a-In–Ga–Zn–O with cation ratio In:Ga:Zn = 1:2:1, H atom (neighbours Zn at 1.68 Å (which has 4 O), In at 1.82 Å (5 O); nearest O at 2.45 and 2.65 Å) at an O vacancy holding one H (charge 0; as H on metal; the missing O was bonded to 1 In, 1 Ga and 1 Zn; nearest metals In at 2.0 Å, Zn at 2.1 Å, Ga at 2.5 Å, Ga at 3.2 Å and Zn at 3.5 Å)
functional: HSE06 on r2SCAN geometries
remark: not checked against measurements; a learned potential made the glass; this form is never the stable one in HSE06
¹H isotropic hyperfine coupling constant: 5.8 MHz
¹H HFCC (smallest-magnitude principal component): 4.5 MHz
principal value of A(¹H) with the second-largest magnitude: 5.1 MHz
largest-magnitude eigenvalue of the ¹H hyperfine matrix: 7.8 MHz

bare Mo(110), reaction [O]* + Ru(tmm)(CO)3 → [O]Ru(tmm)(CO)2* + CO (Ru(tmm)(CO)3 = tricarbonyl(trimethylenemethane)ruthenium) at a full inhibitor layer of acetic acid (bound by AcOH → C2H3O* + O* + ½ H2; 3.9 per nm²), less one molecule per cell,, 1.54 nm² cell, gas at 10 Pa
functional: transition-state theory on rev-vdW-DF2//r2SCAN+rVV10
remark: not checked against measurements; from a constrained structure, not a true saddle; the top may be a constrained point on the way into the layer; with estimated vibrations
Arrhenius parameter E_a for the rate constant from the adsorbed state at 250 °C: 0.75 eV
log10 of the first-order rate constant for reaction of the adsorbed species, in s⁻¹, at 250 °C: 5.8
lg(k_rev/s⁻¹), T = 250 °C: 2.1
log10(forward TOF / s⁻¹) at 250 °C, without the back reaction: -3.9

clean Cu(111) surface, recoil ejection of Cu from the surface, kick along the outward normal to the Cu atom, which has 9 Cu-Cu bonds to the surface and is outermost, 0.66 nm² cell at 0 K
functional: DFT-r2SCAN
mean length of its Cu-Cu bonds to the surface (before the kick): 2.52 Å
q_Bader of the kicked Cu (before the kick): -0.02 e
mean partial charge from Bader analysis on the copper attached to it before momentum transfer: -0.01 e

a-In–Ga–Zn–O with cation ratio In:Ga:Zn = 2:2:1, In atom (neighbours O at 2.12, 2.13, 2.18, 2.20 and 2.34 Å; H at 1.86 Å; nearest metal In at 3.04 Å; 1.86 Å from the defect) at interstitial H (charge -1; as H on metal; nearest metals In at 1.9 Å, In at 2.0 Å, Ga at 2.6 Å, Ga at 3.1 Å and In at 3.1 Å)
functional: r2SCAN ΔSCF
remark: not checked against measurements; a learned potential made the glass; usually not the lowest form at this charge; without the cell's charged background, about 0.2 eV higher per unit of positive charge
In 3d BE shift vs. mean In BE of the defect-free film: -0.24 eV